Calculations on an Au_{Al} center in B3 AlP with DD-RSH-CAM (remark: spin-orbit coupling matters here, and is left out; less sure for a partly filled d or f shell) yield a transition level ε(+1/0) measured from the VBM of 0.29 eV, a transition level ε(+1/0) measured down from the CBM of 2.20 eV, a transition level ε(0/-1) measured from the VBM of 1.12 eV, a transition level ε(0/-1) measured down from the CBM of 1.37 eV, a transition level ε(-1/-2) measured from the VBM of 1.70 eV and a transition level ε(-1/-2) measured down from the CBM of 0.78 eV.

Calculations on (Ga, La) co-doped layered hexagonal AlN with 8.33% Ga and 8.33% La on the cation sites, layers held flat (zero pressure, one Al40Ga4La4N48 SQS) with r2SCAN+rVV10 yield a V/N_cation of 21.46 Å^3 and a c/a of 1.294.

With DD-RSH-CAM, we obtain for a Pd_{Ge} center in ordered GeSe0.25S0.75 in P-1 (ordered alloy, Wyckoff position 2i with 2 S and 1 Se neighbors at an average distance of 2.48 Å) a full width at half maximum of the emission band at 300 K for hole capture at charge -2 of 0.40 eV.

Calculations on the reaction InCl(g) → InCl* (adsorption of a growth species) on clean InAs(001)-β2(2×4) (cell cross-section 2.96 nm² parallel to the surface) with r2SCAN+rVV10 (remark: not checked against measurements) yield an adsorption energy (negative values indicate binding) of -1.63 eV.